r²SCAN gives Al2Pt in No. 225 (cubic fluorite phase, [111] tensile loading, zero lateral and shear stresses) (remark: past the first instability in r2SCAN) a Pt-Al bond length (most elongated bond of this type) under a tensile strain of 17.5% of 2.836 Å, a Pt-Al bond length (most elongated bond of this type) under a tensile strain of 20% of 2.893 Å, a Pt-Al bond length (most elongated bond of this type) under a tensile strain of 22.5% of 2.955 Å, a Pt-Al bond length (most elongated bond of this type) under a tensile strain of 25% of 3.025 Å, a Pt-Al bond length (most elongated bond of this type) under a tensile strain of 27.5% of 3.100 Å and a Pt-Al bond length (most elongated bond of this type) under a tensile strain of 30% of 3.181 Å.